Computed values

[PET-MAD-S 1.6 (machine-learned potential)] zirconium triselenide, free-standing 2D crystal, biaxial strain ε∥ = -0.8%: strain energy per atom = 1.065 meV/atom, avg. in-plane σ2D (tension > 0) = -0.829 N/m
[DFT-PBEsol] Y2LuLaO6 in Pm, monoclinic, uniaxial strain ε = -1% along [010]: strain energy per atom = 0.322 meV/atom, axial stress under uniaxial loading (tensile positive) = -0.742 GPa
[MACE-MPA-0 (machine-learned potential)] TiHfSr2O6 in Amm2, orthorhombic, (100) biaxial strain, ε∥ = +3%, ε⊥ = 0: strain energy per atom = 19.17 meV/atom, average of the two in-plane principal stresses (tension taken as positive) = 6.851 GPa
[DFT-PBEsol] titania-II, uniaxial strain ε = +1% along [001]: strain energy per atom = 0.826 meV/atom, axial stress under uniaxial loading (tensile positive) = 2.661 GPa
[MACE-MPA-0 (machine-learned potential)] Ti2PbBaO6 in Pmm2, orthorhombic, (100) biaxial strain, ε = +1.5%: strain energy per atom = 1.983 meV/atom, average of the two in-plane principal stresses (tension taken as positive) = 1.452 GPa
[rev-vdW-DF2] MoWTe4 in P-6m2, hexagonal, (0001) biaxial strain, ε∥ = -1.5%, ε⊥ = 0: strain energy per atom = 5.913 meV/atom, average of the two in-plane principal stresses (tension taken as positive) = -2.510 GPa
[rigid-ion Morse (force field)] GeSi2O6 in C222, -1% uniaxial strain along [001]: strain energy per atom = 0.405 meV/atom, axial stress under uniaxial loading (tensile positive) = -0.852 GPa
[PBE+D3(BJ)] Mo3WS8 in P-6m2, hexagonal, (0001) biaxial strain, ε∥ = +2%, ε⊥ = 0: strain energy per atom = 12.11 meV/atom, average of the two in-plane principal stresses (tension taken as positive) = 5.374 GPa
[CHGNet 0.3.0+D3(BJ) (machine-learned potential)] dibarium silicide in Fm-3m, cubic, (001) biaxial strain, ε = +0.75%: strain energy per atom = 0.627 meV/atom, average of the two in-plane principal stresses (tension taken as positive) = 0.337 GPa
[DFT-r2SCAN] AlSc3N4 in C2/m, monoclinic, (001) biaxial strain, ε = -1.6%: strain energy per atom = 8.493 meV/atom, average of the two in-plane principal stresses (tension taken as positive) = -8.259 GPa
[PET-MAD-S 1.6 (machine-learned potential)] MoW3 in Fm-3m, +1% biaxial strain in the (001) plane: strain energy per atom = 4.038 meV/atom, average of the two in-plane principal stresses (tension taken as positive) = 4.093 GPa
[DFT-r2SCAN] zirconium orthosilicate in P4/nbm, tetragonal, sheared by +3% between the [100] and [001] axes: strain energy per atom = 3.404 meV/atom, shear stress = 3.699 GPa
[PET-OMat-S (machine-learned potential)] ZrNbSi2O8 in I-4m2, tetragonal, uniaxial strain ε = +1.2% along [001]: strain energy per atom = 1.779 meV/atom, axial stress under uniaxial loading (tensile positive) = 4.212 GPa
[DFT-PBE] TiZrSrBaO6 in F-43m, cubic, (001) biaxial strain, ε = +1%: strain energy per atom = 2.748 meV/atom, average of the two in-plane principal stresses (tension taken as positive) = 3.159 GPa
[DFT (LDA)] Ge2Si in I-4m2, tetragonal, (110) biaxial strain, ε = -1%: strain energy per atom = 2.033 meV/atom, average of the two in-plane principal stresses (tension taken as positive) = -1.523 GPa
[vdW-DF-cx] AgSbCl4 in C2/m, monoclinic, (100) biaxial strain, ε = +3%: strain energy per atom = 5.138 meV/atom, average of the two in-plane principal stresses (tension taken as positive) = 0.999 GPa
[DFT-PBE] CuAu-ordered Ga2AsSb in P-4m2, -0.5% uniaxial strain along [001]: strain energy per atom = 0.136 meV/atom, axial stress under uniaxial loading (tensile positive) = -0.310 GPa
[DFT-PBEsol] rutile-type zirconium oxide in P4_2/mnm, tetragonal, (001) biaxial strain, ε = -0.5%: strain energy per atom = 0.812 meV/atom, average of the two in-plane principal stresses (tension taken as positive) = -1.717 GPa
[PBE+D3(BJ)] ReWS4 in Cm, monoclinic, (100) biaxial strain, ε∥ = +3%, ε⊥ = 0: strain energy per atom = 18.53 meV/atom, average of the two in-plane principal stresses (tension taken as positive) = 5.167 GPa
[MACE-MPA-0 (machine-learned potential)] ZrHf3N4 in Cmmm, orthorhombic, (001) biaxial strain, ε = +1.5%: strain energy per atom = 7.157 meV/atom, average of the two in-plane principal stresses (tension taken as positive) = 6.319 GPa
[PET-MAD-S 1.6 (machine-learned potential)] GaSc3O6 in R3, rhombohedral, (11-20) biaxial strain, ε = +1.5%: strain energy per atom = 4.475 meV/atom, average of the two in-plane principal stresses (tension taken as positive) = 4.189 GPa
[SevenNet-l3i5 (machine-learned potential)] GaScO3 in R32, rhombohedral, (0001) biaxial strain, ε = +2.4%: strain energy per atom = 13.59 meV/atom, average of the two in-plane principal stresses (tension taken as positive) = 8.075 GPa
[DFT (LDA)] zincblende SiGe, (001) biaxial strain, ε = -1%: strain energy per atom = 2.070 meV/atom, average of the two in-plane principal stresses (tension taken as positive) = -1.623 GPa
[rSCAN] Ge3Si in P3m1, trigonal, (0001) biaxial strain, ε = +0.75%: strain energy per atom = 1.499 meV/atom, average of the two in-plane principal stresses (tension taken as positive) = 1.452 GPa